the reaction Mo(CO)6* → Mo(CO)5* + CO* on Mo(111) by harmonic transition-state theory on optB88-vdW//rev-vdW-DF2 (remark: the same calculation in rev-vdW-DF2 missed its lab check on barriers) -> log10 k_fwd (s⁻¹) at 200 °C 12.0, log10 k_fwd (s⁻¹) at 300 °C 12.2, log10 k_fwd (s⁻¹) at 400 °C 12.2, common logarithm of the rate constant of the back reaction in s⁻¹ per site, at 300 °C and unit coverages 3.6, log₁₀ of the surface reaction probability per collision from the gas phase at 300 °C 0.0
breakup of surface-bound SiI₃OC(CH₃)(CHC(CH₃)(O)) into surface-bound acac and SiI₃ fragments on the IrSi(011) slab terminated by silicon (bulk cell edges b < a < c), acac: acetylacetonate by harmonic transition-state theory on optB88-vdW//rev-vdW-DF2 (remark: the same calculation in rev-vdW-DF2 missed its lab check on barriers; a lower, chelated state may have been missed; only an estimate, as no saddle converged; further bonds break past the saddle) -> log10 k_fwd (s⁻¹) at 200 °C 3.9, log10 k_fwd (s⁻¹) at 300 °C 5.4, log10 k_fwd (s⁻¹) at 400 °C 6.5